DFT results

- Si3H, sheet, +1% biaxial strain in its plane: HSE06 electron affinity χ 3.6 eV
- GeSb2Se4, two-dimensional (2D) nanosheet, under an in-plane biaxial strain of -1.6%: rev-vdW-DF2 (remark: doubtful) electron affinity χ 4.7 eV
- ZrSSe, two-dimensional (2D) nanosheet, under an in-plane biaxial strain of +2%: HSE06@PBE (remark: doubtful) electron affinity χ 4.6 eV
- ZrPbBr6, two-dimensional (2D) nanosheet, under an in-plane biaxial strain of +1.5%: LDA electron affinity χ 4.4 eV
- GeSe (germanium selenide), two-dimensional (2D) nanosheet: GGA-PBE electron affinity χ 3.4 eV
- InS (indium monosulfide), two-dimensional (2D) nanosheet: GGA-PBE electron affinity χ 4.9 eV
- ZrS2 (zirconium disulfide), two-dimensional (2D) nanosheet: HSEsol electron affinity χ 5.1 eV
- GaInSSe, two-dimensional (2D) nanosheet: GGA-PBE (remark: doubtful) electron affinity χ 4.7 eV
- PtSSe, sheet: GGA-PBEsol (remark: doubtful) electron affinity χ 4.8 eV
- Zr3Hf2S10, two-dimensional (2D) nanosheet, under an in-plane biaxial strain of +1.2%: HSE06@PBE electron affinity χ 4.7 eV
- BiTeI (bismuth telluroiodide), two-dimensional (2D) nanosheet: GGA-PBEsol (remark: doubtful) electron affinity χ 4.4 eV
- CdMgCl4, two-dimensional (2D) nanosheet: GGA-PBEsol electron affinity χ 3.6 eV